Calculated properties

- ordered InP0.5Sb0.5 (No. 156), neutral In on the Sb site (site 2 of 2), vs. pure elements, 32 atoms/cell: DFT-r2SCAN (remark: doubtful) formation energy 1.1 eV
- S1 Se1 Sn1, neutral Sn-site vacancy (next to 4 S and 2 Se) in a sheet, vs. pure elements, 27 atoms/cell: DFT-PBEsol formation energy 3.4 eV